Simulation summary

(CaₓBi₁₋ₓ)₂Ru₂O₇ (x = 0.25) [Fd3̄m], random solid solution by DFT (r2SCAN) => volume 12.4 Å^3/atom
(VₓNb₁₋ₓ)₂O₅ (x = 0.375) [C2/c], random solid solution by DFT (r2SCAN) => volume 11.4 Å^3/atom
stannite-type Cu₂CdSiTe₄ by r2SCAN+rVV10 => volume 27.6 Å^3/atom
CaMnC [P4/nmm] by r2SCAN+rVV10 => volume 16.2 Å^3/atom
Ba₄Mn₃O₁₀ [Cmce] by r2SCAN+U => volume 14.1 Å^3/atom
Ti₂Ga₀.₇₅Sn₀.₂₅C [P6₃/mmc], random solid solution by DFT (r2SCAN) => volume 13.9 Å^3/atom
BiSbTe₃ [P2/m] by r2SCAN+rVV10 => volume 34.0 Å^3/atom
HfₓTi₁₋ₓS₃ (x = 0.1) [P2₁/m], random solid solution by r2SCAN+rVV10 => volume 18.8 Å^3/atom